{"formula": "clean (0001) surface of cobalt", "case": "Co atom (in C5H5Co; bonded to 5 C, and to 3 Co of the surface) of the adsorbed product of the step Co(C5H5)(CO)* → Co(C5H5)* + CO* (earlier: CoCp(CO)2 dissociates at its bond to CO), adsorbed at an areal density of 1.19/nm²", "xc": "RPBE ΔSCF on r²SCAN+rVV10 geometries", "remark": "its lab check passed, but had no case like this; the product may have lower forms; about the mean of a spin-split line; less sure for a transition metal in a compound", "ΔEB(Co 2p3/2) relative to the substrate line [eV]": -0.04}
{"formula": "CoSi2(111) without adsorbates, its outer trilayer consisting of one Co plane between two Si planes", "case": "surface Co atom (bonded to 5 Si, and to O of the adsorbate; 0.5 Å below the adsorbate-free surface's top heavy atom) beside reacted RuO4 (split into O3Ru (on Co and Si) and O (on Co and Si)), adsorbed at an areal density of 0.91/nm²", "xc": "PBEsol ΔSCF on r²SCAN+rVV10 geometries", "remark": "its lab check passed, but had no case like this; other products may be lower", "ΔEB(Co 2p3/2) relative to the substrate line [eV]": -0.34}